Simulation summary

AgBa4O12Sb3 in Im-3m, cubic, free holes
functional: r²SCAN + SOC
remark: The undoped crystal's own electrons and holes change the coefficient by 10 μV/K or more up to 10¹⁹ per cm³ at 600 K and up to 10²⁰ at 900 K, and the second set's often at heavier doping and lower temperature too. Those values, of which some even have their sign reversed, hang on the gap, and on giving electrons and holes the same relaxation time. r2SCAN usually makes a gap too narrow. HSE06 gives these bands a gap of 1.23 eV
(PF/τ)_max (300 K, abs(S) ≥ 100 μV/K): 12 ×10¹⁰ W/(m K² s)